DFT results

| Compound | Space group | Case | Method | Remark | Result |
|---|---|---|---|---|---|
| ferroelectric orthorhombic HfO2 | - | under biaxial strain of +3% in the (001) plane, other dimensions fixed | DFT-PBE | - | strain energy 25.47 meV atom⁻¹; ⟨σ∥⟩ (tension positive) 9.563 GPa |
| TiSiN2O | Cc | (001) biaxial strain, ε = +1.2% | MACE-MPA-0+D3(BJ) (machine-learned potential) | doubtful: it relaxed to a cell whose proportions differ from the given one's by over 8% | strain energy 2.900 meV atom⁻¹; ⟨σ∥⟩ (tension positive) 2.867 GPa |
| GeBi2Se2Te2 | - | sheet, -1% uniaxial strain in its plane, at right angles to a shortest lattice vector | PET-OMAD-S (machine-learned potential) | - | strain energy 0.368 meV atom⁻¹; uniaxial stress (tension positive) -0.569 N/m |
| NaMgSb | P4/nmm | (001) biaxial strain, ε = -2.4% | MS2 | - | strain energy 7.535 meV atom⁻¹; ⟨σ∥⟩ (tension positive) -1.445 GPa |
| YFe2Si2 | I4/mmm | under biaxial strain of +2% in the (001) plane, other dimensions fixed | PET-OMat-S (machine-learned potential) | - | strain energy 11.55 meV atom⁻¹; ⟨σ∥⟩ (tension positive) 5.955 GPa |
| ordered Sn0.2Ge0.1Si0.7 | Imm2 | [001]–[100] shear strain: +3% | DFT-r2SCAN | - | strain energy 4.062 meV atom⁻¹; σ_shear 1.895 GPa |
| KLaTi2O6 | P4/mmm | +1.2% shear strain between [100] and [001] | DFT (LDA) | - | strain energy 0.573 meV atom⁻¹; σ_shear 1.320 GPa |
| Al2Se2ClBr | Pmm2 | (001) biaxial strain, ε = -2.4% | PET-MAD-S 1.6+D3(BJ) (machine-learned potential) | - | strain energy 11.49 meV atom⁻¹; ⟨σ∥⟩ (tension positive) -3.487 GPa |
| 10H-SiC | P3m1 | +2% [1-100] uniaxial strain | PET-OMAD-S (machine-learned potential) | - | strain energy 5.626 meV atom⁻¹; tension-positive uniaxial stress 8.669 GPa |
| Cd3SSe2 | R3 | under biaxial strain of +3% in the (0001) plane, other dimensions fixed | PET-OMAD-S (machine-learned potential) | - | strain energy 17.12 meV atom⁻¹; ⟨σ∥⟩ (tension positive) 3.189 GPa |
| GaAl2PAs2 | P3m1 | +2.25% biaxial strain in the (0001) plane | CHGNet 0.3.0+D3(BJ) (machine-learned potential) | - | strain energy 4.691 meV atom⁻¹; ⟨σ∥⟩ (tension positive) 1.176 GPa |
| CaMg2Bi2 | P-3m1 | +1% uniaxial strain along [1-100] | PBEsol+D3 | - | strain energy 0.563 meV atom⁻¹; tension-positive uniaxial stress 0.617 GPa |